Simulation summary

Calculations on Cd on Sr's site in Aurivillius-phase SrBi2Ta2O9 [Cmc21] with r2SCAN yield a Bader charge of the Cd atom in charge state 0 of 1.37 e.
Calculations on the reaction Al(N(CH3)2)2(Cp)* → Al(N(CH3)2)2* + (Cp)* on Al/Cu-terminated η2-CuAl(001) (axes b < c < a) with harmonic transition-state theory on rev-vdW-DF2 (remark: this method missed its lab check on barriers; the barrier may be too low, as DFT didn't follow the whole path) yield a 300 °C reverse rate constant per site at unit coverages, log10(k/s⁻¹) of 3.0 and a log10 of the fraction of gas-phase collisions with the surface that lead to reaction at 300 °C of 0.0.